First-principles data

* Zr3NbC2N2 (R-3m, rhombohedral): DFT-PBEsol volume per atom 12 A^3/atom
* ScIn2S4 (Imma), +1.5% shear strain between [100] and [001]: DFT (LDA) density of states within about 0.4 eV of the Fermi energy 0.399 states/eV per atom
* GeO2 (germanium oxide) (I41/amd, tetragonal): DD-r2SCANH calculated lowest direct band-gap energy E_dir 6.681 eV; vs measured: GeO2 (rutile, P42/mnm): band gap = 4.68 eV
* CsK2AsO4 (I-42m), +1% uniaxial strain along [110]: MACE-MPA-0 (machine-learned potential) energy difference ΔE with respect to the unstrained lattice 0.112 meV/atom, uniaxial stress (tension positive) 0.170 GPa